Crystal  Space group  Case  Method  Result
CrPt<sub>7</sub>  Fm-3m, no. 225  Fe atom occupying a Pt lattice site (next to 12 Pt), with 3.57% iron  GGA-PBEsol  cell parameter a 7.773 angstrom; average of the 12 shortest interatomic distances from the doping site 2.708 angstrom; volumetric strain based on volume per atom -0.808 %
In<sub>4</sub>GaAl<sub>2</sub>As<sub>7</sub>  Cm, no. 8  Si atom occupying an As lattice site (site 3 of 7), substituted fraction x = 1/21  r²SCAN  cell parameter a 13.87 angstrom; lattice parameter b 4.185 angstrom; length of lattice vector c 12.55 angstrom; average of the 4 shortest interatomic distances from the doping site 2.474 angstrom; volumetric strain based on volume per atom -0.003 %
Ti<sub>2</sub>Rh  I4/mmm, no. 139  Ca atom occupying a Rh lattice site, with 11.1% calcium  r²SCAN  cell parameter a 3.085 angstrom; length of lattice vector c 9.889 angstrom; average of the 8 shortest interatomic distances from the doping site 2.785 angstrom; volumetric strain based on volume per atom 3.180 %
SnZnO<sub>2</sub>  Pm, no. 6  -  r²SCAN  cell parameter a 4.759 angstrom; lattice parameter b 3.316 angstrom; length of lattice vector c 7.626 angstrom
germanium carbide (GeC)  P3m1, no. 156  Sb atom occupying a Ge lattice site (site 5 of 5), with 5% antimony  r²SCAN  cell parameter a 3.250 angstrom; length of lattice vector c 13.27 angstrom; average of the 4 shortest interatomic distances from the doping site 2.097 angstrom; volumetric strain based on volume per atom 1.736 %
BaCa<sub>3</sub>Pd  I4mm, no. 107  -  r²SCAN  cell parameter a 5.805 angstrom; length of lattice vector c 11.83 angstrom; mass per unit volume 3.031 g/cm3; average distance from each atom to its closest neighbor 2.898 angstrom; shortest interatomic contact 2.795 angstrom
Ta<sub>2</sub>NbMo<sub>2</sub>S<sub>10</sub>  Cm, no. 8  -  r²SCAN+D3(BJ)  cell parameter a 12.26 angstrom; lattice parameter b 3.270 angstrom; length of lattice vector c 14.54 angstrom; mass per unit volume 5.726 g/cm3; average distance from each atom to its closest neighbor 2.426 angstrom; β angle of the conventional unit cell 105.8 deg
3R-copper gallium oxide  -  Mo atom occupying a Ga lattice site, with 25% molybdenum  HSE06  cell parameter a 3.060 angstrom; length of lattice vector c 17.10 angstrom; average of the 6 shortest interatomic distances from the doping site 2.100 angstrom; volumetric strain based on volume per atom 4.746 %